First-principles data

Within DD-PBE0 on HSE06 geometries, the complex formed by Al on the Y site and the H interstitial in cubic yttrium sesquioxide (charge 0, spin 1/2, on the Y site with 6 O at a mean 2.28 Å, about C1 symmetry, nucleus: Y with 6 O at 2.20 to 2.46 Å, 3.97 Å from the atom with the most spin) (remark: this charge is never the stable one; the isotropic part lacks core polarization) is found to have an isotropic HFCC of ⁸⁹Y of -16.8 MHz and an anisotropic ⁸⁹Y hyperfine parameter b (A∥ = a + 2b) of -2.39 MHz. Within PBEsol on HSE06 geometries, Al on Hf's site next to Y on Zr's site in HfZrO4 in Pc (polar orthorhombic phase, Hf and Zr in alternate (001) planes, charge -1, spin 1/2, about C1 symmetry, nucleus: Y with 7 O at 2.13 to 2.45 Å, part of the defect, 2.45 Å from the atom with the most spin) (remark: this charge is never the stable one; the isotropic part lacks core polarization) is found to have an isotropic HFCC of ⁸⁹Y of 0.54 MHz and an anisotropic ⁸⁹Y hyperfine parameter b (A∥ = a + 2b) of -0.51 MHz.